compound; space group; case; theory; result
GaCo5Mn4 (100) surface; P4/mmm; outermost layer Mn4Ga, subsurface 5 Co and, on the other side, outermost layer 5 Co, subsurface Mn4Ga; r2SCAN; "mean surface energy γ 2.19 J/m2; azimuthally averaged mean surface stress (tensile > 0) 1.2 N/m"
Ti2GeSi (001) surface; Amm2; outermost layer Si, subsurface Ti and, on the other side, outermost layer Ge, subsurface Ti; r2SCAN; "mean surface energy γ 1.57 J/m2; azimuthally averaged mean surface stress (tensile > 0) 3.1 N/m"
ZnPtSc2 (111) surface; Fm-3m; outermost layer Zn, subsurface Sc and, on the other side, outermost layer Sc, subsurface Pt; r2SCAN; "mean surface energy γ 1.48 J/m2; azimuthally averaged mean surface stress (tensile > 0) 2.2 N/m"
Mo3V3Sb2 (10-11) surface; R32; outermost layer V, subsurface VMoSb and, on the other side, outermost layer VMoSb, subsurface Mo; r2SCAN; "mean surface energy γ 2.11 J/m2; azimuthally averaged mean surface stress (tensile > 0) 2.0 N/m"
Pt2YB (10-10) surface; P6222; outermost layer 2 Pt, subsurface YB and, on the other side, outermost layer Pt, subsurface Y2B2; r2SCAN; "mean surface energy γ 1.88 J/m2; azimuthally averaged mean surface stress (tensile > 0) 0.9 N/m"
Ta6Fe7; R-3m; (0001) surface, ending in 2 Ta over Ta and, on the other side, ending in Ta over 3 Fe; r2SCAN; "mean surface energy γ 3.05 J/m2; azimuthally averaged mean surface stress (tensile > 0) 2.9 N/m"
Ca2Sr2P2O (101) surface; I4/mmm; outermost layer CaO, subsurface Sr and, on the other side, outermost layer Sr, subsurface P; r2SCAN; "mean surface energy γ 0.91 J/m2; onset of empty surface states below the bulk CB edge 0.15 eV; azimuthally averaged mean surface stress (tensile > 0) 0.6 N/m"
In5CoLa (100) surface; P4/mmm; outermost layer LaCoIn2, subsurface 3 In and, on the other side, outermost layer 3 In, subsurface LaCoIn2; r2SCAN; "mean surface energy γ 0.86 J/m2; azimuthally averaged mean surface stress (tensile > 0) 1.0 N/m"
PtCaAs (001) surface; I41md; outermost layer Pt, subsurface As, Ca and Pt and, on the other side, outermost layer Ca, subsurface As, Pt, Ca, As, Pt, Ca, As and Pt; r2SCAN; "mean surface energy γ 1.13 J/m2; azimuthally averaged mean surface stress (tensile > 0) 0.4 N/m"
beta-Mn-type Al2Mo3C (111) surface; -; outermost layer Al, subsurface Mo3C and, on the other side, outermost layer 3 Al, subsurface 3 Mo; r2SCAN; "mean surface energy γ 2.32 J/m2; azimuthally averaged mean surface stress (tensile > 0) 2.8 N/m"
TiVInC; P-3m1; (0001) surface, ending in In over V and, on the other side, ending in Ti over C; r2SCAN; "mean surface energy γ 1.82 J/m2; azimuthally averaged mean surface stress (tensile > 0) 1.7 N/m"
Ti2Ge3Si (001) surface; C2221; outermost layer TiGe2, subsurface TiGeSi and, on the other side, outermost layer TiGeSi, subsurface TiGe2; r2SCAN; "mean surface energy γ 1.74 J/m2; azimuthally averaged mean surface stress (tensile > 0) 2.9 N/m"
LiSi2B (100) surface; P42/nmc; outermost layer Si, subsurface LiB2 and, on the other side, outermost layer LiSi2, subsurface Si; r2SCAN; "mean surface energy γ 1.63 J/m2; azimuthally averaged mean surface stress (tensile > 0) -0.1 N/m"
Zr3Sb (101) surface; I-4; outermost layer Zr, subsurface Zr and Sb and, on the other side, outermost layer Zr, subsurface Sb; r2SCAN; "mean surface energy γ 1.62 J/m2; azimuthally averaged mean surface stress (tensile > 0) 1.0 N/m"
A15 triniobium germanide (110) surface; Pm-3n; outermost layer Ge, subsurface Nb and, on the other side, outermost layer Nb, subsurface Nb and Nb; r2SCAN; "mean surface energy γ 2.05 J/m2; azimuthally averaged mean surface stress (tensile > 0) 2.4 N/m"
Ru3YSi2 (10-10) surface; P6/mmm; outermost layer Si, subsurface 2 Ru and, on the other side, outermost layer YRu, subsurface Si; r2SCAN; "mean surface energy γ 2.14 J/m2; azimuthally averaged mean surface stress (tensile > 0) 1.4 N/m"